We ran GGA-PBEsol on Au5Ag6Cu in Immm and found that its density of states within about 0.4 eV of the Fermi level is 0.269 states/eV per atom.